First-principles data

RPBE run on Sc2AlGaN4 (Cm) (remark: doubtful: it includes the strain energy of another functional's geometry) finished: energy of mixing from ScAlN2 and ScGaN2 in the C2/m structure = 3.009 meV/atom